Computed values

With binary-encounter-Bethe (BEB) theory on G0W0 levels//ωB97X-D3(BJ), we obtain for gaseous SeI3 (name: selenium triiodide) (remark: not checked against measurements) a k_iz (Maxwellian, T_e = 2 eV) of 1.4e-15 m³/s, a k_iz (Maxwellian, T_e = 3 eV) of 9.5e-15 m³/s, a k_iz (Maxwellian, T_e = 5 eV) of 5e-14 m³/s and a k_iz (Maxwellian, T_e = 10 eV) of 2.1e-13 m³/s.

With DFT-HSE06, we obtain for Sn on Hf's site next to interstitial N in monoclinic HfO2 [P21/c] (charge +2, spin 1/2, about C1 symmetry, nucleus: N with 2 O at 1.34 to 1.37 Å and 4 Hf at 2.38 to 2.94 Å, part of the defect and with the most spin) an isotropic part of the nitrogen-14 hyperfine tensor of 44.4 MHz, a ¹⁴N dipolar HFCC A_dip (A∥ = A_iso + 2A_dip) of 42.3 MHz, a ¹⁴N NQCC of 5.16 MHz, a quadrupole asymmetry parameter of 0.40, a ∫(ρ↑ − ρ↓) dV over the atom's Voronoi cell of 0.669 electrons and a l = 0 projected spin population in the atom's PAW sphere of 0.024 electrons.

With DFT-HSE06, we obtain for B on Si's site next to S on C's site in 4H-SiC [P63mc] (4H polytype, charge 0, spin 1/2, on the hexagonal site of C and the hexagonal site of Si, about Cs symmetry, nucleus: Si with 4 C at 1.88 to 1.89 Å, 3.1 Å from the atom with the most spin, mean of 2 alike) (remark: the cell is far too small for this state; sensitive to the k-mesh; rough, as it's sensitive to the k-mesh; the isotropic part lacks core polarization) a ²⁹Si Fermi contact term of -25.5 MHz and an anisotropic ²⁹Si hyperfine constant b (A∥ = a + 2b) of -1.44 MHz.

Calculations on an O atom (bonded to 4 Zn; 2.99 Å from the defect) at an O vacancy holding two H (charge +2; as one H on metal and a hydroxyl; the missing O was bonded to 4 Zn; nearest metals Zn at 1.9 Å, Zn at 2.0 Å, Zn at 2.4 Å, Zn at 2.7 Å and Zn at 3.5 Å) in amorphous GaZnO_x (Ga/Zn = 1/5) with DFT-r2SCAN (remark: such values missed their lab check; a learned potential made the glass) yield a ¹⁷O C_Q of -1.95 MHz and a η (EFG) of 0.32.